bixbyite In2O3 [Ia-3, No. 206], (Hf_In + V_O) complex, on the In site with 6 O neighbours at a mean 2.19 Å, net spin 1 μB at charge +2 and 0 μB at charge +1 / r²SCAN (remark: the pair isn't bound at some charges; the host also self-traps holes; such barriers missed their lab check, and real ones can be far lower) / ΔEb for hole capture, q = +1 (classical, from potential energy curves along the configuration coordinate): 0.26 eV
4H-SiC, (F_C + F_i) complex, on the quasi-cubic site of C, net spin 0 μB at charge +2 and 1 μB at charge +1 / r²SCAN (remark: from an extrapolated curve; such barriers missed their lab check, and real ones can be far lower) / classical thermal barrier for electron capture from the 1D configuration-coordinate model, starting charge state +2: 0.67 eV
β-Si3N4 [P6_3/m, No. 176], (Al_Si + V_N) complex, on the N site with 3 Si neighbours at a mean 1.73 Å, net spin 0 μB at charge +2 and 1 μB at charge +1 / HISS (remark: one charge is never the lowest (negative U); from an extrapolated curve; such barriers missed their lab check, and real ones can be far lower) / classical thermal barrier for electron capture from the 1D configuration-coordinate model, starting charge state +2: 0.82 eV
α-Al2O3, point defect C_O, net spin 2 μB at charge 0 and 1 μB at charge -1 / r²SCAN (remark: such barriers missed their lab check, and real ones can be far lower) / classical thermal barrier for electron capture from the 1D configuration-coordinate model, starting charge state 0: 1.33 eV / Marcus-theory energy barrier to electron capture, initial charge 0: 1.37 eV / ΔEb for hole capture, q = -1 (classical, from potential energy curves along the configuration coordinate): 0.60 eV / Marcus barrier for hole capture in charge state -1: 0.48 eV
InGaZnO4 [P2/m, No. 10], (Zn_Ga + V_Ga) complex, with its cations ordered, net spin 0 μB at charge -2 and 1 μB at charge -3, in a metastable form at charge -2 / HSE (remark: one charge is never the lowest (negative U); may be a broken-symmetry spin state; the pair isn't bound at some charges; the carrier's state changes on the way, so the curve is extrapolated; the carrier changes its orbital on the way; from an extrapolated curve; such barriers missed their lab check, and real ones can be far lower) / classical thermal barrier for electron capture from the 1D configuration-coordinate model, starting charge state -2: 0.02 eV
CuAu-type InGaAs2, point defect Ag_Ga, net spin 0 μB at charge 0 and 1 μB at charge -1 / r²SCAN (remark: the spin is unsure; such barriers missed their lab check, and real ones can be far lower) / classical thermal barrier for electron capture from the 1D configuration-coordinate model, starting charge state 0: 0.15 eV / Marcus-theory energy barrier to electron capture, initial charge 0: 0.19 eV / Marcus barrier for hole capture in charge state -1: 0.02 eV
zinc-blende CdTe [F-43m], Ni on Cd's site, net spin 2 μB at charge 0 and 1 μB at charge -1 / HISS (remark: from an extrapolated curve; such barriers missed their lab check, and real ones can be far lower) / ΔEb for hole capture, q = -1 (classical, from potential energy curves along the configuration coordinate): 1.52 eV
2H-MoS2 [P63/mmc], interstitial H, net spin 0 μB at charge +1 and 1 μB at charge 0 / r²SCAN (remark: one vibration describes it poorly; from an extrapolated curve; such barriers missed their lab check, and real ones can be far lower) / classical thermal barrier for electron capture from the 1D configuration-coordinate model, starting charge state +1: 0.03 eV / Marcus-theory energy barrier to electron capture, initial charge +1: 0.02 eV / Marcus barrier for hole capture in charge state 0: 0.01 eV
anatase TiO2 [I41/amd], vacancy of Ti, net spin 1 μB at charge -1 and 0 μB at charge -2, in a metastable form at charge -2 / DD-r2SCAN (remark: one charge is never the lowest (negative U); such barriers missed their lab check, and real ones can be far lower) / classical thermal barrier for electron capture from the 1D configuration-coordinate model, starting charge state -1: 0.00 eV / Marcus-theory energy barrier to electron capture, initial charge -1: 0.00 eV
beta-Ga2O3 [C2/m, No. 12], (C_O + H_i) complex, on the O site with 3 Ga neighbours at a mean 1.91 Å, net spin 1 μB at charge +2 and 0 μB at charge +1, in a metastable form at charge +1 / HSE (remark: it has rearranged away from the named sites; one charge is never the lowest (negative U); such barriers missed their lab check, and real ones can be far lower) / classical thermal barrier for electron capture from the 1D configuration-coordinate model, starting charge state +2: 0.02 eV / Marcus-theory energy barrier to electron capture, initial charge +2: 0.04 eV
hexagonal La2O3 [P-3m1, No. 164], point defect Fe_La, net spin 6 μB at charge +1 and 5 μB at charge 0 / HSE (remark: the host also self-traps holes; from an extrapolated curve; such barriers missed their lab check, and real ones can be far lower) / ΔEb for hole capture, q = 0 (classical, from potential energy curves along the configuration coordinate): 0.02 eV / Marcus barrier for hole capture in charge state 0: 0.03 eV
monoclinic ZrO2 [P2_1/c, No. 14], point defect N_i, net spin 1 μB at charge +2 and 0 μB at charge +1 / HISS (remark: the host also self-traps holes; such barriers missed their lab check, and real ones can be far lower) / ΔEb for hole capture, q = +1 (classical, from potential energy curves along the configuration coordinate): 0.14 eV / Marcus barrier for hole capture in charge state +1: 0.06 eV
HfZrO4 [Pc, No. 7], (Sc_Hf + V_O) complex, on the O site with 2 Hf + 1 Zr neighbours at a mean 2.11 Å, net spin 1 μB at charge 0 and 0 μB at charge -1, in a metastable form at charge -1 / r²SCAN (remark: the host also self-traps holes; such barriers missed their lab check, and real ones can be far lower) / ΔEb for hole capture, q = -1 (classical, from potential energy curves along the configuration coordinate): 2.38 eV
wurtzite GaN, (Cd_Ga + V_Ga) complex, net spin 2 μB at charge +2 and 1 μB at charge +1 / DD-r2SCAN (remark: the same atoms are lower as another defect; from an extrapolated curve; such barriers missed their lab check, and real ones can be far lower) / classical thermal barrier for electron capture from the 1D configuration-coordinate model, starting charge state +2: 2.17 eV / ΔEb for hole capture, q = +1 (classical, from potential energy curves along the configuration coordinate): 0.00 eV
wurtzite AlN [P63mc], Mg on Al's site next to a vacancy of Al, net spin 2 μB at charge -2 and 1 μB at charge -3 / HSE (remark: the pair isn't bound at some charges; from an extrapolated curve; such barriers missed their lab check, and real ones can be far lower) / classical thermal barrier for electron capture from the 1D configuration-coordinate model, starting charge state -2: 1.16 eV
monoclinic HfO2, (Ti_Hf + H_i) complex, net spin 1 μB at charge 0 and 0 μB at charge -1, in a metastable form at charge 0 / HISS (remark: one charge is never the lowest (negative U); a lower electronic state was found; one vibration describes it poorly; such barriers missed their lab check, and real ones can be far lower) / classical thermal barrier for electron capture from the 1D configuration-coordinate model, starting charge state 0: 0.89 eV / Marcus-theory energy barrier to electron capture, initial charge 0: 0.28 eV
zincite (ZnO), point defect Te_O, net spin 0 μB at charge +4 and 1 μB at charge +3, in a metastable form at charge +3 / HISS (remark: the same atoms are lower as another defect; a lower electronic state was found; one charge is never the lowest (negative U); an unsure charge correction; one vibration describes it poorly; such barriers missed their lab check, and real ones can be far lower) / classical thermal barrier for electron capture from the 1D configuration-coordinate model, starting charge state +4: 0.81 eV / Marcus-theory energy barrier to electron capture, initial charge +4: 0.07 eV / ΔEb for hole capture, q = +3 (classical, from potential energy curves along the configuration coordinate): 0.41 eV / Marcus barrier for hole capture in charge state +3: 0.10 eV
cubic BAs [F-43m, No. 216], point defect H_i, net spin 1 μB at charge 0 and 0 μB at charge -1, in a metastable form at charge 0 / r²SCAN (remark: such barriers missed their lab check, and real ones can be far lower) / classical thermal barrier for electron capture from the 1D configuration-coordinate model, starting charge state 0: 0.46 eV
c-BN, point defect C_N, net spin 0 μB at charge +1 and 1 μB at charge 0 / HSE (remark: from an extrapolated curve; such barriers missed their lab check, and real ones can be far lower) / ΔEb for hole capture, q = 0 (classical, from potential energy curves along the configuration coordinate): 0.06 eV / Marcus barrier for hole capture in charge state 0: 0.08 eV
zinc blende GaAs [F-43m, No. 216], (As_Ga + H_i) complex, net spin 1 μB at charge 0 and 0 μB at charge -1 / HISS (remark: one charge is never the lowest (negative U); such barriers missed their lab check, and real ones can be far lower) / classical thermal barrier for electron capture from the 1D configuration-coordinate model, starting charge state 0: 0.19 eV / Marcus-theory energy barrier to electron capture, initial charge 0: 0.21 eV
cubic GaP, point defect Sn_P, net spin 2 μB at charge +1 and 1 μB at charge 0 / HISS (remark: the spin is unsure; from an extrapolated curve; such barriers missed their lab check, and real ones can be far lower) / classical thermal barrier for electron capture from the 1D configuration-coordinate model, starting charge state +1: 2.31 eV / ΔEb for hole capture, q = 0 (classical, from potential energy curves along the configuration coordinate): 0.01 eV
α-quartz SiO2 [P3221], Al on Si's site next to C on Si's site, net spin 1 μB at charge 0 and 0 μB at charge -1 / DD-r2SCAN (remark: the carrier changes its orbital on the way; one vibration describes it poorly; from an extrapolated curve; such barriers missed their lab check, and real ones can be far lower) / ΔEb for hole capture, q = -1 (classical, from potential energy curves along the configuration coordinate): 0.38 eV
Si2N2O [Cmc21], Ni on Si's site, net spin 5 μB at charge +1 and 4 μB at charge 0 / HISS (remark: the spin is unsure; such barriers missed their lab check, and real ones can be far lower) / ΔEb for hole capture, q = 0 (classical, from potential energy curves along the configuration coordinate): 0.00 eV / Marcus barrier for hole capture in charge state 0: 0.00 eV
zinc blende InP [F-43m, No. 216], point defect In_P, net spin 2 μB at charge 0 and 1 μB at charge -1 / r²SCAN (remark: from an extrapolated curve; such barriers missed their lab check, and real ones can be far lower) / classical thermal barrier for electron capture from the 1D configuration-coordinate model, starting charge state 0: 0.00 eV / ΔEb for hole capture, q = -1 (classical, from potential energy curves along the configuration coordinate): 0.43 eV